{"formula": "anatase TiO₂(101) with 7.8 HF per nm² adsorbed on the clean surface", "case": "removal of one surface atom as H2O(g), periodic surface cell, 1.16 nm² in area", "xc": "HSE06//r2SCAN+rVV10", "remark": "not checked against measurements; a rebuilt layer, which a real surface needn't reach; an upper bound", "removal energy at the easiest site found, with any ligands taken from the surface [eV]": 0.66}
{"formula": "orthorhombic Ni1 Si1", "sg": "Pnma", "case": "randomly distributed substitutional P on Si sites, defect-to-lattice-site ratio 6.2:100, corresponding to 12% of the silicon positions", "xc": "PBEsol", "minimum interatomic distance r_min for P-P pairs [angstrom]": 2.68, "closest P···Si contact [angstrom]": 2.62, "closest P···Ni contact [angstrom]": 2.19, "minimum interatomic distance r_min for Si-Si pairs [angstrom]": 2.59, "closest Si···Ni contact [angstrom]": 2.22, "minimum interatomic distance r_min for Ni-Ni pairs [angstrom]": 2.56}
{"formula": "amorphous Si2N2O", "case": "reaction Si-N + HBr → Si-Br + H-N of one molecule with one Si-N bond, at one 1.75 Å bond picked as typical, with the attacked Si bonded to 2 O and 2 N, and the leaving N to 3 Si at angles of 131° and 132° to the bond", "xc": "PBE0-D3(BJ) on r2SCAN+rVV10 geometries", "remark": "barely checked against measurements; a learned potential made the glass; probably about 0.2 eV too low, to judge by coupled cluster on molecules", "ETS (vs. free gas + empty glass) [eV]": 2.79, "barrier height from the molecule's lowest-energy configuration adjacent to the bond [eV]": 1.55}
{"formula": "WAl5", "sg": "P6322", "case": "(10-12) surface, outer planes as cut: AlW/Al2/AlW/Al2 at depths of 0.0/0.5/1.0/1.5 Å", "xc": "optB88-vdW//rev-vdW-DF2", "remark": "not checked against measurements", "specific surface energy (at mid-range chemical potentials) [J/m2]": 2.17}
{"formula": "amorphous 2:1:2 indium-gallium-zinc oxide", "case": "Zn atom (bonded to 4 O at 1.94 to 2.11 Å), sample 3, generated by quenching, no defect introduced", "xc": "HSE06 on r2SCAN geometries", "remark": "such values missed their lab check; a learned potential made the glass", "⁶⁷Zn quadrupolar coupling constant C_Q [MHz]": -23.8}
{"formula": "step from cyclo[CH(O)CH₂CHCHCHCH]* and O* (initial state) to cyclo[CH(O)CHCHCHCHCH]* and OH* (final state) on the Rh(111) facet", "xc": "rev-vdW-DF2", "remark": "not checked against measurements", "ΔrE for separately adsorbed species [eV]": -0.23}
{"formula": "coherently strained Ir on Ag(100)", "case": "3 ML", "xc": "r2SCAN+rVV10", "electronic work function (EWF) [eV]": 5.50, "d_min between first-ML atoms and substrate Ag [angstrom]": 2.85, "Bader charge q per atom, first atomic layer [e]": -0.15, "surface-layer spin moment per atom, magnitude, from Hirshfeld analysis [μB]": 0.00, "d-band center of the top layer relative to the Fermi level [eV]": -1.77}
{"formula": "antipolar Pbca phase of HfO₂ with 6.25% of the cations replaced by Al, another 6.25% by Sc and 3.12% of the O atoms removed for charge compensation", "case": "fully relaxed, single Hf₂₈Al₂Sc₂O₆₂ SQS", "xc": "PBEsol", "remark": "not checked against measurements", "relative energy (polar Pca2_1 phase = 0) [meV per formula unit]": -5.6}
{"formula": "a 4-atom Al cluster on monolayer WSe2", "case": "lowest form found, unreacted with the surface", "xc": "rev-vdW-DF2", "remark": "the same calculation in r2SCAN+rVV10 missed its lab check", "energy gain per atom on clustering of isolated adatoms (positive if clustering is favourable) [eV]": 0.85, "detachment energy of one atom to an isolated adatom [eV]": 1.76, "energy per atom relative to the bulk metal [eV]": 1.42, "average energy per atom needed to remove all atoms of the cluster from the surface to vacuum as free atoms [eV]": 1.93, "splitting energy into 2-atom + 2-atom adsorbed clusters [eV]": 2.24}
{"formula": "α-NbO₂", "case": "H substituting for O, 16f site, CN = 3 (Nb), mean bond length 2.04 Å, with elemental-phase reservoirs", "xc": "rev-vdW-DF2 with HSE06 band edges", "remark": "a lower state may be missing; not checked against measurements", "defect formation energy at mid-gap [eV]": 4.39, "defect charge state q (EF at midgap) [e]": 1}
{"formula": "baddeleyite-type HfO₂", "case": "Sr substituting for Hf adjacent to the H interstitial, spin-polarized, total moment 1 μB at charge state 0 and 0 μB at charge state -1", "xc": "r2SCAN", "remark": "one charge is never the lowest (negative U)", "mass-weighted lattice relaxation ΔQ between the 0 and -1 charge states [amu^½ Å]": 3.49, "maximum displacement of any atom between the q = 0 and q = -1 geometries [angstrom]": 0.21}
{"formula": "α-cristobalite SiO2(101) with 4.9 single silanols per nm²", "case": "etch step (*O)3Si(OH) + HF(g) → (*O)3SiF + H2O(g) (HF replacing OH, with a neighbouring group of the surface as the proton's relay), 1.63 nm² cell", "xc": "transition-state theory on ωB97M-V//r2SCAN+rVV10", "remark": "r2SCAN+rVV10 missed its lab check on barriers", "log10 of the rate per empty site in s⁻¹ for gas-phase reactant at 1 Torr crossing the barrier at 25 °C": -19.1, "log10 of the rate per empty site in s⁻¹ for gas-phase reactant at 1 Torr crossing the barrier at 250 °C": -10.3, "log10 of the rate per empty site in s⁻¹ for gas-phase reactant at 1 Torr crossing the barrier at 600 °C": -5.7, "log10 k (k in s⁻¹) at 25 °C, starting from the adsorbed state": -18.5, "log10 k (k in s⁻¹) at 250 °C, starting from the adsorbed state": -5.6, "log10 k (k in s⁻¹) at 600 °C, starting from the adsorbed state": 1.3}
{"formula": "an isolated pair of neutral Tc and W atoms", "case": "lowest electronic state found, relative to the separate atoms", "xc": "scalar-relativistic LDA", "remark": "not checked against measurements; lacks spin-orbit coupling, which matters here", "E_int at R = 1.8 Å [eV]": -6.259, "E_int at R = 2 Å [eV]": -7.023}
{"formula": "amorphous InZnO_x (In/Zn = 5/1)", "case": "O atom (bonded to 3 In and 1 Zn; 3.67 Å from the defect) at interstitial H (charge +1; as a hydroxyl; nearest metals In at 2.6 Å, In at 2.7 Å, In at 2.9 Å, In at 3.0 Å and In at 3.2 Å)", "xc": "LAK on r2SCAN geometries", "remark": "such values missed their lab check; a learned potential made the glass", "C_Q (e²qQ/h) of ¹⁷O [MHz]": -2.04}
{"formula": "gas-phase reaction Cu(acac)(CO) → Cu(acac) + CO", "case": "acac: acetylacetonato", "xc": "CCSD(T)//PBE0-D3(BJ)", "bond dissociation enthalpy, ΔH_298 [kJ/mol]": 150.2}
{"formula": "bcc Mo Σ5 (310)[001] symmetrical tilt grain boundary with Hf impurity", "case": "one impurity atom per 0.78 nm²", "xc": "RPBE", "remark": "the same calculation in r2SCAN missed its lab check", "segregation energy at the preferred site with respect to the substitutional position in bulk Mo (negative = exothermic) [eV]": -0.31}
{"formula": "reaction AlH(EtCp)* → AlH* + (EtCp)* on Al/Ir-terminated IrAl(110)", "xc": "optB88-vdW//rev-vdW-DF2", "remark": "this method puts whole depositions too far uphill", "ΔrE for separately adsorbed species [eV]": -0.03}
{"formula": "rock salt Al0.67Sc0.33N with In on 2.08% of the cation sites", "case": "stress-free, one quasi-random Al31Sc16InN48 cell", "xc": "r2SCAN", "remark": "not checked against measurements", "cell parameter a [angstrom]": 4.234}
{"formula": "alpha-Al₂O₃", "case": "Ti interstitial", "xc": "r2SCAN with HSE06 band edges", "remark": "a lower state may be missing; the guest may have taken a host atom's site; less sure for a partly filled d or f shell; an unsure finite-size correction; the host's gap may be too narrow", "(+4/+3) thermodynamic transition level above the valence band edge [eV]": 3.16, "(+4/+3) thermodynamic transition level below the conduction band edge [eV]": 4.95, "(+3/+2) thermodynamic transition level above the valence band edge [eV]": 5.04, "(+3/+2) thermodynamic transition level below the conduction band edge [eV]": 3.07}
{"formula": "Br on S's site in free-standing monolayer 1T-ZrS2", "xc": "rev-vdW-DF2", "remark": "depends on the cell's size; a lower bound, as the guest's own compounds aren't counted; not checked against measurements", "Zr-rich formation energy for charge state q = 0, with bromine supplied from solid Br [eV]": -2.27, "S-rich formation energy for charge state q = 0, with bromine supplied from solid Br [eV]": 0.08}
{"formula": "Ta adatom on a free-standing h-BN monolayer with a 21.8° 5-7 grain boundary with B-B bonds", "case": "TS for passing through the sheet", "xc": "r2SCAN+rVV10", "sheet deformation energy [eV]": 7.62}
{"formula": "antiparallel bilayer of Bi2Se3 on InSe in AbbA BaCbA stacking", "case": "site letters run upward, cations lowercase and anions uppercase, layers constrained to equal in-plane lattice constants", "xc": "r2SCAN+rVV10", "remark": "not checked against measurements", "interlayer spacing d (between the facing atomic planes) [angstrom]": 3.077, "electrostatic potential jump from the vacuum below to the vacuum above [mV]": 17.4, "in-plane rigid-layer mode frequency [cm⁻¹]": 10.7, "interlayer breathing mode frequency in the rigid-layer approximation [cm⁻¹]": 21.8, "net number of electrons transferred per unit area from the lower layer to the upper layer [×10¹² cm⁻²]": 0.43}
{"formula": "clean W(110) surface", "case": "reaction Zr(NMe2)4 → C8H23N4Zr* + H* (by C-H scission; Zr(NMe2)4 = tetrakis(dimethylamido)zirconium) at a full inhibitor layer of bis(dimethylamino)dimethylsilane (bound by SiMe2(NMe2)2 → SiC4H12N* + C2H6N*; 1.3 per nm²), A = 1.48 nm², P = 10 Pa", "xc": "transition-state theory on r2SCAN+rVV10", "remark": "not checked against measurements; assumes that the H is carried off; other bonds change too; with estimated vibrations", "lg(r_net / s⁻¹) per site, competing pathways excluded, T = 150 °C": -14.2, "lg(r_net / s⁻¹) per site, competing pathways excluded, T = 250 °C": -12.9, "lg(r_net / s⁻¹) per site, competing pathways excluded, T = 350 °C": -11.9}
{"formula": "gaseous GeBr2I", "case": "name: dibromoiodogermyl radical", "xc": "ωB97M-V without VV10//ωB97X-D3(BJ)", "remark": "not checked against measurements", "electronic contribution to the mean static polarizability [Å³]": 17.3}
{"formula": "gas-phase ion-pair formation e⁻ + SnCl2(thf) → SnCl(thf)⁺ + Cl⁻ + e⁻", "case": "thf: tetrahydrofuran", "xc": "ωB97M-V//ωB97X-D3(BJ)", "remark": "not checked against measurements", "thermochemical threshold at 0 K [eV]": 6.44}
{"formula": "bare (110) face of RuAl", "case": "O atom (bonded to C, and to Ru of the surface; one of 3 alike) of intact adsorbed dicobalt hexacarbonyl tert-butylacetylene, adsorbate coverage of 1.00 per nm²", "xc": "r2SCAN ΔSCF on r2SCAN+rVV10 geometries", "remark": "not checked against measurements; at best metastable, as a reacted form is lower", "core-level O 1s binding-energy shift (relative to O bonded to C in gaseous CCTBA, after adding the adsorbate-free surface's work function) [eV]": -3.99, "initial-state part of the O 1s shift (relative to O bonded to C in gaseous CCTBA, after adding the adsorbate-free surface's work function) [eV]": -0.96, "final-state (screening) part of the O 1s shift (relative to O bonded to C in gaseous CCTBA, after adding the adsorbate-free surface's work function) [eV]": -3.03}
{"formula": "initially clean AlN(101̄0) with 4.3 nm⁻² of N replaced, each by 3 F", "case": "periodic surface cell, 0.93 nm² in area", "xc": "r2SCAN+rVV10", "remark": "a rebuilt layer, which a real surface needn't reach; from a provisional projection", "⟨ICOHP⟩ of intact Al–N back bonds, before modification, surface Al sites taking up 1 added F [eV]": -5.84, "bond-averaged ICOHP for intact back bonds from surface Al with 1 added F to neighboring N, after modification [eV]": -5.93}
{"formula": "tetragonal Si2 W1", "sg": "I4/mmm", "case": "freestanding 0.68-nm-thick (110)-oriented thin film, thickness: 3 atomic layers, top-side adsorbate: ordered O at 5.6 atoms/nm², temperature: 300 K, transport direction: [11̄1̄]", "xc": "PBEsol + non-self-consistent spin-orbit coupling on rescaled r2SCAN geometries", "remark": "not checked against measurements", "ballistic-limit G/W (chemical potential shift Δμ = -0.2 eV) [G₀/nm]": 6.26, "ballistic-limit G/W (chemical potential shift Δμ = -0.1 eV) [G₀/nm]": 6.46, "ballistic-limit G/W (chemical potential shift Δμ = +0.1 eV) [G₀/nm]": 4.27, "ballistic-limit G/W (chemical potential shift Δμ = +0.2 eV) [G₀/nm]": 3.66}
{"formula": "CCN adsorbed on CoAl(110) exposing both Al and Co atoms", "xc": "RPBE//rev-vdW-DF2", "remark": "the same calculation in rev-vdW-DF2 missed its lab check", "E_form (ref. CH₄(g), NH₃(g), H₂(g)) [eV]": 4.40}
{"formula": "dissociation of adsorbed cyclo[CH(O)CH₂CH₂CHCHCH] into cyclo[CCHCH(O)CH₂CH₂CH]* and H* on Ru(0001)", "xc": "harmonic transition-state theory on RPBE//rev-vdW-DF2", "log10(kf/s⁻¹) at 200 °C": 8.4, "log10(kf/s⁻¹) at 300 °C": 9.3, "log10(kf/s⁻¹) at 400 °C": 9.9, "log10 of the backward rate constant in site⁻¹ s⁻¹ at 300 °C and unit coverages": 8.8}
{"formula": "perovskite modification of BaTiO₃", "case": "(110) film clamped to the lattice of SrRuO3, space group Amm2, pseudocubic axes a ≤ b, single domain at 0 K and fixed strain", "xc": "r2SCAN+rVV10 with PBEsol's Born charges and ε∞", "remark": "this method missed its lab check; the cell is polar, so this may be a frozen ferroelectric's response", "directionally averaged static relative permittivity εr": 80.3, "out-of-plane static κ": 35.7, "εa(0)": 41.2, "b-axis static k value": 41.3, "zero-frequency relative permittivity for E ∥ c": 158}
{"formula": "amorphous InGaZnO4 (cooled at 270 K/ps)", "case": "O atom (bonded to 1 Ga and 3 Zn; 3.68 Å from the defect) at interstitial H (charge +1; as a hydroxyl; nearest metals Ga at 2.5 Å, Ga at 2.6 Å, Ga at 2.7 Å, In at 2.8 Å and Zn at 2.8 Å)", "xc": "LAK on r2SCAN geometries", "remark": "such values missed their lab check; a learned potential made the glass", "C_Q (e²qQ/h) of ¹⁷O [MHz]": 2.29}